| Formula | Symmetry | System | Theory | Remark | E_form [eV atom⁻¹] |
|---|---|---|---|---|---|
| LuYF6 | Fm-3m | - | DFT-PBEsol | - | -4.1 |
| KAgSe | P4/nmm | - | DFT-PBEsol | - | -0.6 |
| CoCd2As2O8 | P-1 | - | DFT-PBEsol | - | -1.2 |
| Zn2Cu4Ge2SeS3Te4 | Cm | - | DFT (r2SCAN) | - | -0.3 |
| SnZnAsSb | Cc | - | SG4 | - | 0.0 |
| Sn3Ti2Se10 | C2/m | nanosheet, 1-layer | rVV10 | - | -0.5 |
| As4Se3O4 | Amm2 | - | SCAN+rVV10 | doubtful: it includes the strain energy of another functional's geometry | -0.5 |
| Ir2Cr | Cmcm | - | DFT (r2SCAN) | - | -0.1 |
| Cu2Sb2S5 | C2/m | nanosheet, 1-layer | HSE06+D3(BJ) | doubtful: it includes the strain energy of another functional's geometry | -0.1 |
| Ni3Al3Ga | R-3m | - | MACE-MPA-0 (machine-learned potential) | - | -0.5 |
| Pd4Te | P-42_1c | - | vdW-DF3-opt1 | doubtful: it includes the strain energy of another functional's geometry | -0.1 |
| NiPdCaP2 | I-4m2 | - | DFT (LDA) | doubtful: it includes the strain energy of another functional's geometry | -0.9 |
| PdSiSe3 | C2/m | - | r2SCAN+rVV10 | - | -0.5 |
| AlCo4Si3Ge4 | I-42m | - | PET-OMat-S (machine-learned potential) | - | -0.3 |
| Li2KAs | Pmmn | - | MACE-MPA-0 (machine-learned potential) | - | -0.6 |
| Ga2RuSc6 | P-62m | - | DFT-PBEsol | - | -0.5 |